- LaY3(BO3)4 in R32, electrons: HSE06 + SOC thermopower at room temperature for a doping level of 1e+18 cm⁻³ -413 μV/K, thermopower at room temperature for a doping level of 1e+19 cm⁻³ -222 μV/K, thermopower at room temperature for a doping level of 1e+20 cm⁻³ -71 μV/K, thermopower at room temperature for a doping level of 1e+21 cm⁻³ -51 μV/K
- X2 phase Y2SiO5, neutral vacancy on the Si sublattice, at the Si-rich extreme: r²SCAN formation energy without structural relaxation 15.93 eV
- Al1 C2 Ga1 Mn4 in P-6m2: r²SCAN distance to the convex hull 4 meV atom⁻¹
- F3 O2 Ti2 in Cc: r2SCAN+U distance to the convex hull 15 meV atom⁻¹
- As1 Co1 Cu1 in P4/nmm: r2SCAN + SOC magnetocrystalline anisotropy K -0.41 MJ/m³
- Mg2 Pd2 Pt1 Sc5 in P4/mbm: r²SCAN platinum electric field gradient (V_zz) 11.3 ×10²¹ V/m², Pt quadrupolar asymmetry parameter η_Q 0.00
- As2 S4 Sn3 Te2 in R-3m, hole carriers: r2SCAN + SOC (remark: The undoped crystal's own electrons and holes change the coefficient by 10 μV/K or more up to 10¹⁸ per cm³ at 300 K, up to 10¹⁹ at 600 K and up to 10²⁰ at 900 K, and the second set's often at heavier doping and lower temperature too. Those values hang on the gap, and on giving electrons and holes the same relaxation time. r2SCAN usually makes a gap too narrow. HSE06 gives these bands a gap of 0.18 eV) thermopower at room temperature for a doping level of 1e+21 cm⁻³ 40 μV/K
- calcium oxide gate dielectric on Ge7Sn: r²SCAN (remark: a learned potential made the glass; this method failed its lab check) dielectric film density 2.974 g/cc, electronic contribution to the insulator's dielectric constant 3.377
- Gd1 Ir1 O6 Sr2 in P2_1/c: r²SCAN iridium electric field gradient (V_zz) 8.38 ×10²¹ V/m², Ir quadrupolar asymmetry parameter η_Q 0.99, modulus of the iridium nuclear quadrupole coupling e²Qq/h 165 MHz, highest ν_NQR(Ir) 95.1 MHz
- Ca1 H6 O16 S4 in P-1: r2SCAN+rVV10 rms vibrational amplitude of calcium along a single axis at T = 298 K 0.136 angstrom, rms vibrational amplitude of hydrogen along a single axis at T = 298 K 0.205 angstrom, rms vibrational amplitude of sulfur along a single axis at T = 298 K 0.144 angstrom, rms vibrational amplitude of oxygen along a single axis at T = 298 K 0.181 angstrom
- BaYCuTe3 in Cmcm: GW (G0W0@r2SCAN) theoretical minimum direct band gap 1.85 eV, theoretical electronic band gap E_g with SOC included 1.35 eV, theoretical lowest direct energy gap with spin–orbit effects 1.68 eV
- Cr1 Ga1 Ir2 in I4/mmm, iridium-193 Mössbauer spectra: r²SCAN iridium quadrupole splitting Δ 2.76 mm/s, iridium electric field gradient (V_zz) 17.9 ×10²¹ V/m², Ir quadrupolar asymmetry parameter η_Q 0.03
- cubic argon (100)/cubic cesium lead chloride (100) heterostructure: r2SCAN+rVV10 with HSE06 band edges (remark: this method missed its lab check) conduction band offset ΔE_c (positive if lower in CsPbCl3) 3.08 eV
- Cr2 Hf1 O8 Rb1 in C2/m: HSE06 theoretical band gap E_g 0.35 eV
- CoNi14Zn in Amm2: r2SCAN + SOC magnetocrystalline anisotropy K 0.011 MJ/m³, E_MCA 0.0008 meV per magnetic atom
- As2 Ga2 O7 Sr1 in R32: r²SCAN rms vibrational amplitude of strontium along a single axis at T = 0 K 0.044 angstrom, rms vibrational amplitude of gallium along a single axis at T = 0 K 0.040 angstrom, rms vibrational amplitude of arsenic along a single axis at T = 0 K 0.042 angstrom, rms vibrational amplitude of oxygen along a single axis at T = 0 K 0.068 angstrom
- CeMoF6 in P312: HSE06 theoretical minimum direct band gap 4.60 eV
- Ba1 Mg1 O2 in Cmcm, Ba interstitial, growth conditions giving the lowest defect formation energy: r2SCAN with HSE06 band edges (remark: further charges may be stable) charge-state +2 formation energy (E_F at the VB maximum) -2.14 eV
- B4 Mn3 O12 Y1 in R3: r2SCAN+U rms vibrational amplitude of yttrium along a single axis at T = 298 K 0.072 angstrom, rms vibrational amplitude of manganese along a single axis at T = 298 K 0.065 angstrom, rms vibrational amplitude of boron along a single axis at T = 298 K 0.074 angstrom, rms vibrational amplitude of oxygen along a single axis at T = 298 K 0.086 angstrom
- cubic lead fluoride (110)/cubic rubidium bromide (110) heterostructure: r2SCAN+rVV10 with HSE06 band edges (remark: this method missed its lab check) conduction band offset ΔE_c (positive if lower in RbBr) -0.73 eV
- Ba3MgIrO6 in R-3c, 193Ir Mössbauer spectrum: r²SCAN iridium quadrupole splitting Δ -4.02 mm/s, iridium electric field gradient (V_zz) -25.6 ×10²¹ V/m², Ir quadrupolar asymmetry parameter η_Q 0.33
- 2H-WSe2, Pd at the W position, growth conditions giving the lowest defect formation energy: r2SCAN+rVV10 with HSE06 band edges charge-state -1 formation energy (E_F at the VB maximum) 3.53 eV, charge-state -2 formation energy (E_F at the VB maximum) 4.92 eV, charge-state -3 formation energy (E_F at the VB maximum) 6.70 eV
- Au6 Ga1 Sr1 in R-3m: r²SCAN gold electric field gradient (V_zz) -16.1 ×10²¹ V/m², Au quadrupolar asymmetry parameter η_Q 0.51
- Eu1 P1 Rb1 Se4 in P2_1/m: r2SCAN+U Weiss temperature θ_W 1.2 K
- Ag2 As1 Au1 Te4 in P2/m: r2SCAN+rVV10 gold electric field gradient (V_zz) 16.0 ×10²¹ V/m², Au quadrupolar asymmetry parameter η_Q 0.35, modulus of the gold nuclear quadrupole coupling e²Qq/h 212 MHz, highest ν_NQR(Au) 108 MHz
- double perovskite Nd2MgIrO6: r²SCAN iridium electric field gradient (V_zz) -29.1 ×10²¹ V/m², Ir quadrupolar asymmetry parameter η_Q 0.18
- Bi1 Ga1 Se5 Sr2 in Cmc2_1: r2SCAN+rVV10 root mean square displacement (RMSD) of Ga along the crystallographic a axis at 298 K 0.097 angstrom, RMS atomic displacement (Ga, b axis, 298 K) 0.106 angstrom, root-mean-square displacement of gallium along the c axis at 298 K 0.109 angstrom, root mean square displacement (RMSD) of Se along the crystallographic a axis at 298 K 0.098 angstrom, RMS atomic displacement (Se, b axis, 298 K) 0.111 angstrom, root-mean-square displacement of selenium along the c axis at 298 K 0.109 angstrom
- Au1 Br8 Cs1 Hg2 in P-1: r2SCAN+rVV10 mercury electric field gradient (V_zz) -45.2 ×10²¹ V/m², Hg quadrupolar asymmetry parameter η_Q 0.05
- ordered MgZr0.5Ti0.5 in P4mm: r²SCAN elastic constant C12 1.5 GPa, elastic constant C66 4.1 GPa
- NbV2Ir in P42/mmc: r²SCAN V quadrupolar asymmetry parameter η_Q 0.24
- K3 Np1 Sc2 Se6 in C2/m: r2SCAN+rVV10 magnetization M 0.33 Bohr magnetons per atom
- Fe1 Mn1 N2 in R3m: r2SCAN + SOC orbital moment μ_L of Mn for b-axis magnetisation -0.012 μB, orbital moment μ_L of Fe for b-axis magnetisation 0.022 μB, orbital contribution to the Mn magnetic moment with spins oriented along [1 0.50 −0.22] -0.010 μB, orbital contribution to the Fe magnetic moment with spins oriented along [1 0.50 −0.22] 0.024 μB